HfTi2Sb (space group P42/mmc) / r2SCAN / mean atomic volume 19.2 Å³/atom
Rb2LiCuI4 (space group I-42m) / r2SCAN / mean atomic volume 35.6 Å³/atom
iridium monoboride (space group P6₃/mmc) / r2SCAN / mean atomic volume 10.4 Å³/atom
ThPI (space group Pmmn) / r2SCAN+D4 / mean atomic volume 38.5 Å³/atom
MAX-phase chromium aluminum carbide / r2SCAN / mean atomic volume 11.3 Å³/atom
aluminum diboride (space group P6/mmm) / PBEsol / mean atomic volume 8.5 Å³/atom
Rh₂Ca₃O₆ (space group C2/m) / r2SCAN / mean atomic volume 13.2 Å³/atom
K2LaO(AsO4) (space group Pna21) / r2SCAN / mean atomic volume 16.6 Å³/atom